Calculated properties

YIrSi [Pnma] / PET-OMat-S (machine-learned potential) / formation energy -1.08 eV/atom
Ni4Ru5CoRh2 [Cm, #8] / SevenNet-0 (machine-learned potential) / volume 12.8 Å³/atom
CuWTi [P4/nmm, #129], (100) slab, thickness t = 7.8 Å / PET-OMat-S (machine-learned potential) / surface energy 2.64 J/m2
NiPd2VGe2 [P2_1/m, #11], (001) slab, thickness t = 14.4 Å / r²SCAN / density of states within about 0.2 eV of the Fermi level 0.488 states/eV per atom / spin polarisation near the Fermi level 11.75 % / largest spin moment on one atom 2.259 μB
HfZrS2Te2, Bi substituting for Te (next to 2 Hf and 1 Zr) in a sheet, 12.5% Bi / HSE / calculated widest gap near the Fermi level 0.343 eV / calculated gap between filled and empty levels 0.000 eV
Sn2Mg2Sr [P4/nmm, #129], (100) slab, thickness t = 7.1 Å / PET-OMAD-S (machine-learned potential) / surface energy 0.56 J/m2
Mg4Sr [I4/m, #87] / GGA-PBEsol / density of states within about 0.2 eV of the Fermi level 0.496 states/eV per atom
Y2ScGaN [P4/mmm], neutral Ga-on-N antisite, 30-atom cell / GGA-PBEsol / density of states within about 0.4 eV of the Fermi level 0.559 states/eV per atom